Simulation summary

Compound	Theory	Remark	Result
interstitial hydrogen in amorphous indium gallium zinc oxide (In:Ga:Zn = 3:1:1)	DD-PBE0	a learned potential made the glass; not checked against measurements; some of its traps are shallow in r2SCAN, and may ionise in a larger cell	standard deviation over samples of the transition level (+1/-1, between each charge's most stable site) 0.14 eV
H interstitial in low-density amorphous InGaZnO4 (5.53 g/cm³)	HISS	a learned potential made the glass; not checked against measurements; some of its traps are shallow in r2SCAN, and may ionise in a larger cell	standard deviation over samples of the transition level (+1/-1, between each charge's most stable site) 0.11 eV
interstitial hydrogen in amorphous indium gallium zinc oxide (In:Ga:Zn = 2:1:1)	DD-PBE0	a learned potential made the glass; not checked against measurements	standard deviation over samples of the transition level (+1/-1, between each charge's most stable site, counting only the hydride at -1) 0.12 eV
an O vacancy in amorphous In-Ga oxide (In:Ga = 2:1)	r2SCAN meta-GGA	a learned potential made the glass; not checked against measurements; the RPA puts such levels lower in energy; some of its traps are shallow in r2SCAN, and may ionise in a larger cell	standard deviation over samples of the transition level (+2/0, between each charge's most stable site) 0.09 eV
H interstitial in an amorphous In-Ga mixed oxide (In:Ga = 1:1 by moles of metal)	HSE06 hybrid DFT	a learned potential made the glass; not checked against measurements; the RPA puts such levels lower in energy; some of its traps are shallow in r2SCAN, and may ionise in a larger cell	standard deviation over samples of the transition level (+1/-1, between each charge's most stable site) 0.21 eV
vacant O site in amorphous Ga–Zn oxide (Ga:Zn = 2:1)	HSE06 hybrid DFT	a learned potential made the glass; not checked against measurements; the RPA puts such levels lower in energy	standard deviation over samples of the transition level (+2/0, between each charge's most stable site) 0.22 eV
interstitial hydrogen in amorphous indium gallium zinc oxide (In:Ga:Zn = 3:1:2)	DD-PBE0	a learned potential made the glass; not checked against measurements; some of its traps are shallow in r2SCAN, and may ionise in a larger cell	standard deviation over samples of the transition level (+1/-1, between each charge's most stable site) 0.14 eV
vacant O site in amorphous In–Ga oxide (In:Ga = 1:2)	HSE06 (relaxed in HSE06)	a learned potential made the glass; not checked against measurements; the RPA puts such levels lower in energy	standard deviation over samples of the transition level (+2/0, between each charge's most stable site) 0.08 eV
interstitial H in amorphous In-Ga-Zn oxide (In:Ga:Zn = 1:1:2)	DD-PBE0	a learned potential made the glass; not checked against measurements; some of its traps are shallow in r2SCAN, and may ionise in a larger cell	standard deviation over samples of the transition level (+1/-1, between each charge's most stable site) 0.20 eV